Calculated properties

Compound  Case  Functional  Remark  Result
freestanding (1̄11)-oriented monoclinic Hf₀.₅Zr₀.₅O₂ (P21/c) thin film with a thickness of 5 cation layers  hafnium and zirconium occupying alternate planes, 2 H₂O added to each face of the 44 Å² cell  r2SCAN+rVV10  not checked against measurements; sensitive to the arrangement of H  average bond length of 2-fold cation-coordinated OH at the termination with the lower vacuum level 2.20 Å; average partial charge (Bader) on OH attached to 2 cations on the face where the vacuum level is lower -0.70 e; average cation–H₂O bond length for H₂O coordinated to 1 cation on the lower-vacuum-level face 2.28 Å; average Bader charge of H₂O bonded to 1 cation on the surface with the lower vacuum level 0.02 e
polar o-HfO₂ (011) (bulk Pmn2_1, free-standing slab, 5 cation layers)  indexed on a 3.4 × 5.1 × 3.8 Å cell, with 4 H2O taken up on each face per 43 Å² cell, faces named by its polarization as cut  r2SCAN+rVV10  not checked against measurements; the film left that phase as it relaxed, and what it became depends on the search  avg. OH–cation bond length (CN 2, positive polar face) 2.23 Å; average QTAIM charge of OH with 2 cation neighbors at the surface with positive polarization charge -0.70 e; mean Bader charge of H2O bound to no cations (at the polarization's positive face) 0.00 e; average bond length of H₂O coordinated to 1 cation on the positively polarized surface 2.30 Å; mean Bader charge on H₂O bonded to 1 cation at the positive polar face 0.02 e